{"formula": "Ga₁₂SbAs₂P₉", "sg": "P31m, #157", "xc": "r2SCAN+rVV10", "ΔEf [eV atom⁻¹]": -0.44}